Computed values

Compound	Symmetry	System	Theory	Lowest optical-branch frequency at the BZ center (negative for an imaginary mode) [cm-1]
arsenic triselenide	C2/m	+3% uniaxial strain parallel to [100]	r²SCAN+D3(BJ)	44.82